First-principles data

NbP₂ (niobium phosphide) [C2/m] by GGA-PBEsol → lowest ω_opt(Γ) (< 0 if imaginary) 164.9 1/cm
Al₂AsBi₄Ga₃ [Imm2] by PET-OMat-S (machine-learned potential) → lowest ω_opt(Γ) (< 0 if imaginary) 30.86 1/cm